crystal & space group & method & ⟨d$_{NN}$⟩ (Hg site, 6-fold coordination) [Å] \\
\hline
Mg3HgF8 & C2/m & PBEsol & 2.283 \\